PBEsol+D3 predicts that Li4OBr2 (Fmmm) has a volume of 14 Å^3/atom. hybrid DFT (HSE06) predicts that CrNb2V (Cmmm) has a volume of 15 Å^3/atom. DFT-PBEsol predicts that AlGaInN2P (C2) (remark: doubtful: it relaxed to a cell whose proportions differ from the given one's by over 8%) has a volume of 15 Å^3/atom. PET-MAD-S 1.6+D3(BJ) (machine-learned potential) predicts that GaInO8V2 (P2) has a volume of 10 Å^3/atom. PET-MAD-S 1.6 (machine-learned potential) predicts that AgCa2GaN (P2_1/m) has a volume of 20 Å^3/atom. PET-OMat-S (machine-learned potential) predicts that CrCs4Se4 (I-42m) has a volume of 42 Å^3/atom. PET-OMAD-S (machine-learned potential) gives TiRh2Al3 (P4/mmm) a volume of 14 Å^3/atom. PET-OMAD-S (machine-learned potential) gives Au2Y3Zn (P4/mmm) a volume of 22 Å^3/atom.